We ran PBEsol on HSE06 geometries on a defect pair of a Sr substitutional on Zr and a F substitutional on O in monoclinic ZrO₂ (P2₁/c, monoclinic) (charge 0, spin 1/2, on the O site with 3 Zr at a mean 2.09 Å, about C1 symmetry, nucleus: Zr with 7 O at 2.03 to 2.44 Å, 2.05 Å from the atom with the most spin) (remark: this charge is never the stable one; the isotropic part is numerically unsure by about 3 MHz; the isotropic part lacks core polarization) and found that its isotropic ⁹¹Zr hyperfine coupling a is 9.94 MHz.